DFT results

amorphous Si39Hf37Al24 oxide by r2SCAN+rVV10 (remark: a learned potential made the glass) → harmonic phonon specific heat at 500 K 0.527 J g⁻¹ K⁻¹, harmonic phonon specific heat at 600 K 0.553 J g⁻¹ K⁻¹
amorphous P2O5/Al2O3-doped SiO2 (8.8 mol% P2O5 and 8.2 mol% Al2O3) by r2SCAN+rVV10 (remark: a learned potential made the glass; the cells have voids) → harmonic phonon specific heat at 500 K 0.969 J g⁻¹ K⁻¹, harmonic phonon specific heat at 600 K 1.03 J g⁻¹ K⁻¹
amorphous In2O3-SnO2-GeO2-ZrO2 (26.6 mol% In2O3, 22.8 mol% GeO2 and 16.5 mol% ZrO2, balance SnO2) by r2SCAN+rVV10 (remark: a learned potential made the glass) → harmonic phonon specific heat at 500 K 0.464 J g⁻¹ K⁻¹, harmonic phonon specific heat at 600 K 0.479 J g⁻¹ K⁻¹
amorphous ZnO-SiO2-WO3-SnO2 (30 mol% SiO2, 20 mol% WO3 and 15 mol% SnO2, balance ZnO) by r2SCAN+rVV10 (remark: a learned potential made the glass) → harmonic phonon specific heat at 500 K 0.525 J g⁻¹ K⁻¹, harmonic phonon specific heat at 600 K 0.548 J g⁻¹ K⁻¹
amorphous Ge31S26As22Se21 by r2SCAN+rVV10 (remark: a learned potential made the glass) → harmonic phonon specific heat at 500 K 0.379 J g⁻¹ K⁻¹, harmonic phonon specific heat at 600 K 0.382 J g⁻¹ K⁻¹
amorphous W56N39Pd5 by r2SCAN meta-GGA (remark: a learned potential made the glass) → harmonic phonon specific heat at 100 K 0.100 J g⁻¹ K⁻¹, harmonic phonon specific heat at 150 K 0.130 J g⁻¹ K⁻¹, harmonic phonon specific heat at 200 K 0.151 J g⁻¹ K⁻¹, harmonic phonon specific heat at 250 K 0.167 J g⁻¹ K⁻¹, harmonic phonon specific heat at 300 K 0.178 J g⁻¹ K⁻¹, harmonic phonon specific heat at 400 K 0.193 J g⁻¹ K⁻¹
amorphous Si93Ca7 oxynitride with 51% N by r2SCAN+rVV10 (remark: a learned potential made the glass) → harmonic phonon specific heat at 500 K 0.950 J g⁻¹ K⁻¹, harmonic phonon specific heat at 600 K 1.02 J g⁻¹ K⁻¹
amorphous Zn0.2Sn0.2O0.6 by r2SCAN+rVV10 (remark: a learned potential made the glass) → harmonic phonon specific heat at 500 K 0.485 J g⁻¹ K⁻¹, harmonic phonon specific heat at 600 K 0.500 J g⁻¹ K⁻¹